DFT results

SiClI3 adsorbate on Si-terminated RhSi(011) with the MnP structure (lattice axes b < a < c) was studied in rev-vdW-DF2 (remark: some starts fell apart, so it may be short-lived), where its minimum bond length from adsorbed-species iodine to surface rhodium equals 2.92 angstrom, its adsorbate Cl–Si bond length equals 2.07 angstrom and its longest silicon-iodine bond length in the adsorbate equals 2.53 angstrom.
Within r²SCAN+rVV10, TiI4 adsorbate on the clean (111) surface of rhodium (not dissociated, surface concentration 1.01E14 cm-2) (remark: partly dissociated, with a bond stretched by over 18%; at best metastable, as a reacted form is lower in r2SCAN+rVV10) is found to have a min. d(I–Rh), adsorbate I to surface Rh of 2.63 angstrom, a min. d(Ti–Rh), adsorbate Ti to surface Rh of 2.18 angstrom and a largest change in I–Ti bond distance upon adsorption of 0.664 angstrom.